{"formula": "gallium monosulfide (GaS)", "sg": "#190", "xc": "HSE06", "computed band gap [eV]": 2.7, "expt.": "GaS (β): band gap 2.5 eV (indirect)"}
{"formula": "Hf2Sn2C", "sg": "#194", "xc": "r2SCAN", "cell volume per atom [Å^3/atom]": 19}
{"formula": "ErMo15C8", "sg": "#1", "xc": "PBEsol", "volumetric mass density [g/cm³]": 9.42, "decomposition energy (negative if stable) [meV atom⁻¹]": 36, "DOS at the Fermi level [per eV per atom]": 0.52}
{"formula": "Cu3Ge2Nb2O12(201)", "sg": "#201", "xc": "r2SCAN+U", "remark": "may be polar", "specific surface energy [J m-2]": 1.4}
{"formula": "Bi2Ge3O9", "sg": "P63/m", "xc": "HSE06", "computed E_g^dir [eV]": 4.48}
{"formula": "LiNiAu6", "sg": "#225", "xc": "r2SCAN", "bulk modulus B_0 [GPa]": 141}
{"formula": "RhPd4Ga2Al4", "sg": "P-3m1", "xc": "r2SCAN", "computed band gap [eV]": 0.0}
{"formula": "ZnMnO2", "sg": "I41/amd", "xc": "HSE06", "computed band gap [eV]": 2.3}
{"formula": "MgPdCd2", "sg": "#123", "xc": "PBEsol", "bulk modulus B_0 [GPa]": 91}
{"formula": "germanium monoarsenide (GeAs)", "sg": "#12", "xc": "r2SCAN", "cell volume per atom [Å^3/atom]": 26}
{"formula": "nitrate of soda (NaNO3)", "sg": "#148", "xc": "r2SCAN+rVV10", "volumetric mass density [g/cm³]": 2.29, "decomposition energy (negative if stable) [meV atom⁻¹]": 77, "cohesive energy of the solid [eV atom⁻¹]": 3.87, "expt.": "NaNO3 (R-3c): cohesive energy 1795.4 kJ/mol (298 K); NaNO3 (soda nitre, R-3c): density 2.27 g/cm³ (specific gravity)"}
{"formula": "Ca6Mg23", "sg": "#225", "xc": "PBEsol", "cell volume per atom [Å^3/atom]": 26}
{"formula": "TlAg16Al15Se24S8", "sg": "P1", "xc": "r2SCANh", "net spin moment [μB/atom]": 0.0}
{"formula": "Ba4P2S(001)", "sg": "#62", "xc": "RPBE", "RPBE ΔE_ads(*H) [eV]": 0.17}
{"formula": "TiMnSi2", "sg": "#55", "xc": "r2SCAN", "computed band gap [eV]": 0.0}
{"formula": "V3Re4N6", "sg": "#187", "xc": "r2SCAN", "volumetric mass density [g/cm³]": 12.75, "decomposition energy (negative if stable) [meV atom⁻¹]": 45, "cohesive energy of the solid [eV atom⁻¹]": 6.24, "DOS at the Fermi level [per eV per atom]": 0.24}
{"formula": "GdY2Sc3O6(O2)3", "sg": "#8", "xc": "r2SCAN", "cell volume per atom [Å^3/atom]": 13}
{"formula": "Ge3B7As3N7(0001)", "sg": "#147", "xc": "r2SCAN", "specific surface energy [J m-2]": 0.1}
{"formula": "Lu7AgGe4O20", "sg": "#1", "xc": "r2SCAN", "modulus of rigidity (G) [GPa]": 52, "E-modulus [GPa]": 130}
{"formula": "Ba7Ag8C32", "sg": "#47", "xc": "r2SCAN+rVV10", "volumetric mass density [g/cm³]": 4.64, "decomposition energy (negative if stable) [meV atom⁻¹]": 34, "cohesive energy of the solid [eV atom⁻¹]": 6.25, "DOS at the Fermi level [per eV per atom]": 0.23}
{"formula": "silver metaantimonate (AgSbO3)", "sg": "#12", "xc": "r2SCAN", "modulus of rigidity (G) [GPa]": 24, "E-modulus [GPa]": 67}
{"formula": "Na3Y4AgSe6S2", "sg": "P3m1", "xc": "HSE06", "computed E_g^dir [eV]": 2.68, "computed energy gap including spin-orbit interaction [eV]": 1.71}
{"formula": "Bi5Ga2O12", "sg": "#12", "xc": "r2SCAN", "remark": "the magnetic order is undecided", "net spin moment [μB/atom]": 0.1}
{"formula": "AgHg", "sg": "Pmma", "xc": "r2SCAN", "cell volume per atom [Å^3/atom]": 20}